Calculated properties

According to DFT-r2SCAN, a Zn atom (bonded to 4 O; 3.95 Å from the defect) at an O vacancy (charge 0; the missing O was bonded to 2 In and 2 Zn; nearest metals Zn at 1.7 Å, In at 1.9 Å, In at 2.1 Å, Zn at 2.6 Å and Zn at 3.2 Å) in a-InGaZnO4 model prepared by cooling at 270 K/ps (remark: such values missed their lab check; a learned potential made the glass) has a C_Q(⁶⁷Zn) of 30.6 MHz and an asymmetry parameter η of the electric field gradient tensor of 0.46.